wurtzite GaN (space group P63mc), interstitial Au, charge +2, spin 1/2, about Cs symmetry, nucleus: Ga with 4 N at 1.90 to 2.01 Å and 1 Ga at 2.73 Å, 5.69 Å from the atom with the most spin by HSE06 hybrid DFT (remark: the isotropic part lacks core polarization) -> isotropic hf interaction constant a of ⁶⁹Ga -4.63 MHz, anisotropic part (A∥ − a_iso)/2 of the ⁶⁹Ga hyperfine interaction -0.36 MHz